Computed values

Task: estimate the DFT-HSE06 result for the v_F defect in rhombohedral indium trifluoride [R-3c].
Answer: (+/-) charge transition level above the VBM 5.45 eV and (+/-) charge transition level below the CBM 1.01 eV

Task: estimate the DFT-HSE06 result for the H_i defect in hexagonal rubidium magnesium trifluoride [P63/mmc].
Answer: (+/-) charge transition level above the VBM 6.78 eV and (+/-) charge transition level below the CBM 2.51 eV